## Sn2GeSSe5 (Cm), sheet, 1 layer
r2SCAN+D3(BJ) results
ΔE_f: -0.3 eV atom⁻¹

## intermetallic Zr2Ni(101) (I4/mcm), slab thickness = 8.0 Å
GGA-PBEsol results
surface energy per unit area: 2.0 J m⁻²

## MgTaNbO6 (P-421m)
GGA-PBEsol results
volume per atom: 11 A^3/atom

## zinc-blende SnC(110) (F-43m), film thickness: 7.1 Å, termination: H
GGA-PBE results
ionization potential (IP): 4.5 eV